Simulation summary

PBEsol on r2SCAN geometries predicts that the recoil ejection of O from the surface of hydroxylated monoclinic HfO2(-111) with 2.3 singly coordinated and 2.3 bridging OH groups per nm² (momentum imparted along the outward normal to O lying 1.75 Å below the uppermost atom and held to the surface by 3 O-Hf bonds, 1.31 nm² surface cell at 0 K) (remark: not checked against measurements) has an unrelaxed removal energy of neutral O (all atoms fixed) of 9.96 eV.

RPBE on r2SCAN geometries gives the recoil ejection of SiF2 from the surface of Si0.5Ge0.5(100)-(2 × 1) with singly H-capped dimer atoms and 4.9 × 10¹⁴ cm⁻² of H replaced by F (T = 0 K, supercell area 1.22 nm², outward normal recoil of the whole SiF2 species, with its Si atom 3.01 Å deeper than the topmost atom and 2 Si–Si bonds to the surface) (remark: not checked against measurements) a neutral SiF2 removal energy at frozen geometry of 2.87 eV.

RPBE on r2SCAN geometries predicts that the recoil ejection of SiCl from the surface of HCl-treated Si(110) (starting termination of one H per top Si, uptake of 0.8 HCl per nm²) (T = 0 K, supercell area 1.25 nm², outward normal recoil of the whole SiCl species, with its Si atom 2.59 Å deeper than the topmost atom and 3 Si–Si bonds to the surface) (remark: the same calculation in r2SCAN missed its lab check on differences between elements' cohesive energies) has a neutral SiCl removal energy at frozen geometry of 5.70 eV.

r2SCAN+rVV10 on r2SCAN geometries gives the recoil ejection of Cu from the surface of H-modified Cu(111) (4.6 H nm⁻² added to the bare surface) (Cu pushed directly away from the surface along its normal, 9 Cu-Cu and 2 Cu-H bonds holding it, 0.91 Å beneath the uppermost atom, 0.66 nm² cell at 0 K) (remark: the same calculation in r2SCAN missed its lab check on differences between elements' cohesive energies) an unrelaxed removal energy of neutral Cu (all atoms fixed) of 5.23 eV.